Q: What does HSE06 (on a learned potential's structures, which DFT didn't relax again where its forces were small, with any size correction from that potential's own relaxations, and in HSE06's lattice) give for CrVO4-type VPO4?
A: The Em (H_i, lowest-barrier path, HSE06) is 0.131 eV.

Q: What does r²SCAN give for the Sr-Au-In compound Sr2Au3In6 [P-62m, no. 189]?
A: The net magnetization is 0.0 μ_B/atom.

Q: What does r²SCAN give for a (11-1) slab of V5C2 (vanadium carbide) [C2/m, no. 12]?
A: The specific surface energy is 3.0 J m-2.

Q: What does r²SCAN give for double perovskite Sm2NiMnO6?
A: The enthalpy of formation is -2.8 eV per atom.

Q: What does r²SCAN give for a (210) slab of V-Cr-Re compound V2CrRe [Fm-3m, no. 225]?
A: The specific surface energy is 3.3 J m-2.

Q: What does r²SCAN give for monoclinic InTaO4?
A: The net magnetization is 0.0 μ_B/atom.

Q: What does r²SCAN give for a (131) slab of Th-Co-Ni compound ThCo2Ni3 [Cmmm, no. 65]?
A: The workfunction is 3.9 eV.

Task: estimate the DD-r2SCANH with spin-orbit coupling result for delta-Y2S3 [P21/m, no. 11].
Answer: bandgap difference (lowest direct − fundamental, DD-r2SCANH) 0.00 eV

Q: What does r2SCAN's harmonic phonons give for BaBe(PO4)F [Cc, no. 9]?
A: The ΔEg(ZPR) at fixed lattice constants with r²SCAN phonons is -915 meV and the vibrational correction to Eg at room temperature and fixed lattice constants from r2SCAN lattice dynamics is -1242 meV.

Q: What does r2SCAN+U+rVV10 give for α-MnMoO4-type CrVO4 [C2/m]?
A: The density is 3.96 g/cm^3 and the energy above the convex hull of competing phases is 15 meV/atom.

Q: What does r2SCAN+rVV10 give for ordered Sc0.25Al0.75N [Amm2, no. 38]?
A: The density is 3.32 g/cm^3, the energy above the convex hull of competing phases is 208 meV/atom and the crystal binding energy relative to isolated atoms is 5.94 eV per atom.

Task: estimate the r²SCAN result for Sr7Al16GeSi16O64 [P-3, no. 147] (no spin).
Answer: volume 14 Å³ per atom

Task: estimate the r2SCAN+D4 result for AlGeSe [R-3m].
Answer: enthalpy of formation -0.6 eV per atom

Q: What does r²SCAN give for the (100) surface of La3Lu2Ga3O12 [Ia-3d]?
A: The specific surface energy is 1.4 J m-2.

Task: estimate the r²SCAN result for the (11-1) surface of Na4CuTeO6 [C2/c].
Answer: specific surface energy 0.7 J m-2

Task: estimate the r²SCAN result for a (001) slab of Ti5GeSi2 [Cmcm, no. 63] (slab: large).
Answer: r²SCAN adsorption energy of F -2.75 eV

Q: What does r2SCAN+rVV10 give for Y4CoTe (yttrium cobalt telluride) [Pnma, no. 62]?
A: The net magnetization is 0.0 μ_B/atom.

Q: What does r2SCAN+U give for Li2NiO2 (lithium nickel oxide) [Immm, no. 71]?
A: The density is 3.76 g/cm^3 and the energy above the convex hull of competing phases is 56 meV/atom.

Q: What does r²SCAN give for a (100) slab of Al8Ge (aluminum germanide) [I4/mmm, no. 139]?
A: The specific surface energy is 0.9 J m-2.

Q: What does r2SCAN+rVV10 give for SrCaGe (strontium calcium germanide) [Pnma, no. 62]?
A: The enthalpy of formation is -0.7 eV per atom.

Q: What does r2SCAN+rVV10 give for wurtz-stannite Cu2CdSiSe4?
A: The particle flatness (Wulff model) is 1.443, the proportion of the equilibrium particle surface occupied by the dominant facet type is 42 %, the weighted surface energy γ̄ (Wulff shape) is 0.45 J m-2 and the formation energy ΔEf for a 5 nm crystallite is -0.371 eV per atom.

Task: estimate the HSE result for Rb2Ca(CO3)2 [R-3m, no. 166].
Answer: theoretical smallest direct gap 6.55 eV and theoretical Eg (with SOC) 6.55 eV

Task: estimate the HSE result for KAg3Ta12O32 [P222].
Answer: enthalpy of formation -2.6 eV per atom

Task: estimate the r2SCAN, against HSE06's band edges result for a Pd-on-Al substitution in ordered Ga0.75Al0.25N [Pm, no. 6].
Answer: donor ionization energy ΔED from the conduction band edge 2.75 eV, acceptor ionisation energy (EA − EV) 2.28 eV and distance of the deepest charge transition level from the closer band edge 1.44 eV

Task: estimate the HSEsol result for NdIn3Al8Sb12 (neodymium indium aluminum antimonide) [P1, no. 1] (remark: 4f levels left out).
Answer: theoretical Eg (with SOC) 1.42 eV

Q: What does r²SCAN give for wurtz-stannite Cu2MgSiS4 (gap: HSE06, wavelength: 589, thickness: 500)?
A: The theoretical Kane energy at the minimum direct band gap is 0.73 eV.

Task: estimate the r²SCAN result for PbZrO3 [Amm2].
Answer: electronic dielectric permittivity εel (r2SCAN meta-GGA) 5.49
In experiments on PbZrO3 (Pbam), the electronic permittivity is 4.8.

Task: estimate the r²SCAN result for a (001) slab of ZnScGaO4 (zinc scandium gallium oxide) [Imma, no. 74].
Answer: specific surface energy 1.3 J m-2

Q: What does r²SCAN give for BiMnVO5 (bismuth manganese vanadium oxide) [P-1, no. 2]?
A: The density is 5.86 g/cm^3, the energy above the convex hull of competing phases is -7 meV/atom and the crystal binding energy relative to isolated atoms is 5.15 eV per atom.

Q: What does r²SCAN give for chalcopyrite MgSiP2 [I-42d, no. 122]?
A: The density is 2.28 g/cm^3, the energy above the convex hull of competing phases is -77 meV/atom and the crystal binding energy relative to isolated atoms is 3.82 eV per atom.
In experiments on it, the density is 2.3 g/cm³ (chalcopyrite, 298 K, X-ray).

Q: What does DD-r2SCANH with spin-orbit coupling give for cuspidine-type La4Ga2O9?
A: The theoretical bandgap energy is 6.4 eV.

Q: What does r²SCAN give for a (111) slab of Ni20Zn3B6 (nickel zinc boride) [Fm-3m, no. 225]?
A: The r2SCAN-calculated energy of nondissociative adsorption of H2S is -1.21 eV.